r²SCAN run on ordered In0.25Ga0.5Al0.25P [P-42m, tetragonal], +0.5% (001) biaxial strain finished: strain energy = 0.416 meV/atom, average in-plane stress (tensile positive) = 0.658 GPa
N12 run on ordered CuIn0.5Ga0.5Te2 [I-42m, tetragonal], +1% (001) biaxial strain finished: strain energy = 0.942 meV/atom, average in-plane stress (tensile positive) = 0.610 GPa
r²SCAN run on cubic InN, +2.4% (001) biaxial strain, out-of-plane dimension fixed finished: strain energy = 15.12 meV/atom, average in-plane stress (tensile positive) = 6.442 GPa
LDA run on ordered GaSe0.75S1.25 [P1, triclinic], +2.4% (001) biaxial strain finished: strain energy = 4.426 meV/atom, average in-plane stress (tensile positive) = 1.367 GPa
rVV10 run on WF3 [C2/m], +2.4% biaxial strain in the (001) plane, other dimensions held finished: strain energy = 13.11 meV/atom, average in-plane stress (tensile positive) = 6.738 GPa
GGA-PBEsol run on ordered Ga0.5Al0.5P [R3m, rhombohedral], -0.75% (0001) biaxial strain finished: strain energy = 1.405 meV/atom, average in-plane stress (tensile positive) = -1.467 GPa
PET-OMAD-S (machine-learned potential) run on Hf2ScN [P63/mmc], +2.4% uniaxial strain along [11-20] finished: strain energy = 5.727 meV/atom, σ (uniaxial, tension positive) = 4.358 GPa
GGA-PBEsol run on ScInN2 [R3m], +1.5% uniaxial strain along [0001], other dimensions held finished: strain energy = 2.126 meV/atom, σ (uniaxial, tension positive) = 3.393 GPa
PET-OMat-S (machine-learned potential) run on ordered CdSn0.5Si0.5P2 [I-4, tetragonal], -2.4% (110) biaxial strain finished: strain energy = 10.65 meV/atom, average in-plane stress (tensile positive) = -3.036 GPa
GGA-PBEsol run on ZnS (zinc sulfide) [P3m1, trigonal], -2% (11-20) biaxial strain finished: strain energy = 6.791 meV/atom, average in-plane stress (tensile positive) = -2.816 GPa
GFN1-xTB (tight binding) run on In2GaAlP4 [Pm], -2% uniaxial strain along [010] finished: strain energy = 2.598 meV/atom, σ (uniaxial, tension positive) = -1.772 GPa
r²SCAN run on Sn2Pb3SeTe4 [R-3m, rhombohedral], +1.6% (11-20) biaxial strain, out-of-plane dimension fixed finished: strain energy = 5.337 meV/atom, average in-plane stress (tensile positive) = 1.570 GPa
BKS (force field) run on moganite (SiO2) [C2/c], +0.5% biaxial strain in the (010) plane (remark: doubtful) finished: strain energy = 0.381 meV/atom, average in-plane stress (tensile positive) = 0.986 GPa
SevenNet-0 (machine-learned potential) run on palmierite-type Nb2Ba3O8 [R-3m, rhombohedral], -2% (10-10) biaxial strain finished: strain energy = 5.884 meV/atom, average in-plane stress (tensile positive) = -2.635 GPa
GAM run on Si [Ia-3], -2% biaxial strain in the (001) plane finished: strain energy = 10.31 meV/atom, average in-plane stress (tensile positive) = -4.413 GPa
optPBE-vdW run on SrMg2H6 [P-31m], -0.75% biaxial strain in the (11-20) plane finished: strain energy = 0.406 meV/atom, average in-plane stress (tensile positive) = -0.519 GPa
r2SCAN+rVV10 run on Au3VSe4 [P-43m], -0.75% biaxial strain in the (110) plane finished: strain energy = 0.503 meV/atom, average in-plane stress (tensile positive) = -0.413 GPa
GGA-PBEsol run on CdZn3Mg2S2Se4 [P1, triclinic], -3% (100) biaxial strain finished: strain energy = 14.27 meV/atom, average in-plane stress (tensile positive) = -3.348 GPa
vdW-DF-C09 run on Mg2La2Pd [I4/mmm], +3% biaxial strain in the (001) plane finished: strain energy = 7.332 meV/atom, average in-plane stress (tensile positive) = 1.318 GPa
MACE-MPA-0 (machine-learned potential) run on InGa4P2As3 [R3m], +1.2% biaxial strain in the (0001) plane finished: strain energy = 2.962 meV/atom, average in-plane stress (tensile positive) = 1.637 GPa
SOGGA11-X run on Hg2STe [P-4m2], +3% biaxial strain in the (001) plane finished: strain energy = 8.421 meV/atom, average in-plane stress (tensile positive) = 1.629 GPa
MACE-MPA-0 (machine-learned potential) run on Cu2GeSSe2 [Cmc21], +2.4% biaxial strain in the (010) plane finished: strain energy = 7.241 meV/atom, average in-plane stress (tensile positive) = 2.239 GPa
GGA-PBEsol run on ordered Ca0.25Sr0.75S [P4/mmm, tetragonal], +3% (100) biaxial strain finished: strain energy = 15.11 meV/atom, average in-plane stress (tensile positive) = 3.025 GPa
GGA-PBEsol run on Ca3Sn2PbTe6 [C2/m], +1% biaxial strain in the (001) plane finished: strain energy = 1.688 meV/atom, average in-plane stress (tensile positive) = 0.841 GPa